Simulation summary

At the WC level, V_Cu (q = 0) (next to 8 Cu and 6 Zn) in Cu₄Zn₃ (I4/mmm) (35-atom cell, Zn-rich) (remark: doubtful: it includes the strain energy of another functional's geometry) shows a formation energy of 0.87 eV.
According to HSE06, V_Bi (q = 0) (site 1 of 3) in Y₄SbBi₃ (P2/c) (32-atom cell, from the pure elements) (remark: doubtful: it includes the strain energy of another functional's geometry) has a formation energy of 3.11 eV.
According to MACE-MPA-0 (machine-learned potential), V_Ge (q = 0) (site 4 of 11) in ordered Sn₀.₀₆₂₅Ge₀.₆₈₇₅Si₀.₂₅ (P1) (32-atom cell, from the pure elements) has a formation energy of 2.23 eV.
At the HSE06 level, a neutral Sn vacancy (site 1 of 3) in Sn3GeO8 (Cm) (36-atom cell, from the pure elements) (remark: doubtful: it includes the strain energy of another functional's geometry) shows a formation energy of 12.19 eV.
At the r2SCAN level, V_Ni (q = 0) (11-fold site) in FeNi₅P (P4/mmm) (28-atom cell, from the pure elements) shows a formation energy of 1.46 eV.
At the r2SCAN level, V_O (q = 0) in La₄Cu₄O₄SSe₃ (P4mm) (32-atom cell, from the pure elements) shows a formation energy of 6.60 eV.
At the optPBE-vdW level, Pd_Cu (q = 0) in ordered ZrPdCuGa₀.₅Al₀.₅ (P4̄m2) (32-atom cell, from the pure elements) (remark: doubtful: it includes the strain energy of another functional's geometry) shows a formation energy of -0.60 eV.
According to AM05, Al_Cu (q = 0) (site 1 of 2) in CaCu₆Al₆ (C2/m) (26-atom cell, from the pure elements) (remark: doubtful: it includes the strain energy of another functional's geometry) has a formation energy of 0.03 eV.
At the PBEsol level, V_Sb (q = 0) (site 1 of 2) in Mn₄SnSb₃ (P6̄m2) (32-atom cell, from the pure elements) shows a formation energy of 3.14 eV.
At the HSE06 level, a neutral Zn vacancy (site 2 of 3) in Mg4ScZn5 (P4/mmm) (40-atom cell, from the pure elements) (remark: doubtful: it includes the strain energy of another functional's geometry) shows a formation energy of 0.99 eV.
According to HSE06, Zr_Hf (q = 0) in ordered Hf₀.₅Zr₁.₅SnN (P3m1) (32-atom cell, from the pure elements) (remark: doubtful: it includes the strain energy of another functional's geometry) has a formation energy of -0.32 eV.
According to BEEF-vdW, V_Cu (q = 0) in CuAu₂Te₄ (C2/m) (28-atom cell, from the pure elements) (remark: doubtful: it includes the strain energy of another functional's geometry) has a formation energy of -0.69 eV.
According to SevenNet-0 (machine-learned potential), Ta_Ti (q = 0) (site 2 of 3) in Ti₅TaC₅ (P1̄) (33-atom cell, from the pure elements) has a formation energy of 0.42 eV.
At the PBEsol level, V_Bi (q = 0) (site 1 of 2) in LaBi₂AlO₆ (R3) (30-atom cell, from the pure elements) shows a formation energy of 4.63 eV.
According to AM05, V_Si (q = 0) (3-fold site) in LaPtSi₂ (Cmcm) (32-atom cell, from the pure elements) (remark: doubtful: it includes the strain energy of another functional's geometry) has a formation energy of 2.14 eV.
According to HSE06, Oᵢ (q = 0) in ScBiSe (P4/nmm) (24-atom cell, from the pure elements) (remark: doubtful: it includes the strain energy of another functional's geometry) has a formation energy of -3.96 eV.
At the MACE-MPA-0 (machine-learned potential) level, Ga_P (q = 0) (next to 1 Ga and 3 In) in InGa₂P₃ (Pmn2₁) (24-atom cell, from the pure elements) shows a formation energy of 1.36 eV.
According to HSE06, V_Al (q = 0) (next to 10 Al and 1 Ru) in RuNiAl₁₂ (Amm2) (42-atom cell, from the pure elements) (remark: doubtful: it includes the strain energy of another functional's geometry) has a formation energy of -0.22 eV.
According to PET-OMAD-S (machine-learned potential), V_In (q = 0) (site 4 of 4) in In₇P₃As₄ (Imm2) (28-atom cell, from the pure elements) has a formation energy of 3.56 eV.
According to BEEF-vdW, In_Au (q = 0) (next to 5 Au, 4 In and 1 Sn) in Au₆In₂Sn (C2/m) (27-atom cell, from the pure elements) (remark: doubtful: it includes the strain energy of another functional's geometry) has a formation energy of 0.51 eV.
According to vdW-DF-C09, Pt_Pd (q = 0) (site 7 of 7) in PtPd₁₄Bi (Amm2) (32-atom cell, from the pure elements) (remark: doubtful: it includes the strain energy of another functional's geometry) has a formation energy of 0.02 eV.
According to HSE06, V_In (q = 0) (site 3 of 8) in ordered InP₀.₃₇₅As₀.₂₅Sb₀.₃₇₅ (Cm) (48-atom cell, from the pure elements) (remark: doubtful: it includes the strain energy of another functional's geometry) has a formation energy of 4.27 eV.
According to PBEsol, V_Mo (q = 0) in Mo₃Ni (Pm3̄n) (32-atom cell, Mo-rich) has a formation energy of 2.82 eV.
According to r2SCAN+SOC, V_Bi (q = 0) (site 2 of 2) in Sc₄AsBi₃ (Cmmm) (32-atom cell, from the pure elements) (remark: doubtful: it includes the strain energy of another functional's geometry) has a formation energy of 2.82 eV.